Simulation summary

Compound & System & Method & Remark & Reaction energy (from the separated reactants to the adsorbed products) [eV] \\
\hline
hydroxylated monoclinic HfO2(-111), with 2.3 terminal OH and 2.3 bridging OH per nm² & reaction Ru(dmbd)(CO)3 → RuC9H10O3* (in which the surface's O-H bond parts; Ru(dmbd)(CO)3 = tricarbonyl(2,3-dimethylbutadiene)ruthenium), 1.31 nm² cell & HSE06-D3(BJ)//r2SCAN+rVV10 & not checked against measurements & -1.05 \\